When a pair made of substitutional carbon on the oxygen site and substitutional niobium on the hafnium site in monoclinic HfO$_2$ (P2$_1$/c) (charge +2, spin 1/2, on the O site with 3 Hf at a mean 2.08 Å, about C1 symmetry, nucleus: O with 1 C at 1.40 Å, 1 Nb at 2.19 Å and 2 Hf at 2.23 to 2.24 Å, 1.4 Å from the atom with the most spin) is calculated with r2SCAN on HSE06 geometries, the ¹⁷O quadrupole coupling constant is -6.64 MHz and the Voronoi spin population of the atom is 0.077 electrons.